crystal, space group, case, functional, remark, result
W2InGaO8, Imm2, -, DFT (PBEsol), "doubtful: a missing or small moment may come from starting with too little spin, or none", density of states within about 0.4 eV of the Fermi energy 0.444 states/eV per atom
HfWTi2C4, R3m, -, PET-OMAD-S (machine-learned potential), -, wavenumber of the lowest-lying optical phonon at the Brillouin zone centre (negative if imaginary) 96.35 cm⁻¹
LiCu2Si, Fm-3m, -, DFT (PBEsol), -, density of states within about 0.2 eV of the Fermi energy 0.221 states/eV per atom; average vF 10.71 10⁵ m/s; orientationally averaged unscreened plasma frequency 7.695 eV; direction-averaged ρλ 9.045 10⁻¹⁶ Ω m²
CdZn2SeTeS, "Cm, monoclinic", -, HSE06 hybrid DFT, -, average electron effective mass 0.14 m0
NbV2In3, "C2/m, monoclinic", -, PET-OMAD-S (machine-learned potential), -, wavenumber of the lowest-lying optical phonon at the Brillouin zone centre (negative if imaginary) 91.07 cm⁻¹
LiBa2TiO6, "Fm-3m, cubic", -, DFT (PBEsol), -, Poisson's ratio νH in the Hill approximation 0.371; longitudinal wave velocity of the polycrystalline aggregate 4.740 km s⁻¹; polycrystalline shear wave velocity 2.145 km s⁻¹; elastic Debye temperature θD 305.8 K
MgCuP, "P6_3mc, hexagonal", -, OFR2, -, formation energy -0.42 eV atom⁻¹
CaSn2S3, I4/mmm, -, DFT (PBEsol), -, arithmetic mean of the Voigt and Reuss shear moduli 32.40 GPa; Young's modulus (Voigt–Reuss–Hill average) 82.58 GPa; elastic stiffness c11 108.1 GPa; elastic stiffness c12 58.75 GPa; elastic stiffness c13 18.00 GPa; elastic stiffness c33 143.6 GPa
B2 PdAl, "Pm-3m, cubic", -, r2SCAN meta-GGA, -, atomic volume 14.2 Å3/atom
Co2NiMgN, "P4/mmm, tetragonal", -, r2SCAN meta-GGA, without LO-TO splitting, ω_max(Γ) 603 cm⁻¹
BaSrMg4Au2Ag2, "Amm2, orthorhombic", -, LDA (VWN), -, computed band gap 0.00 eV
WVTe4, R3m, on the lattice of WMoTe4, DFT-LDA, -, magnetic moment per atom 0.15 μ_B/atom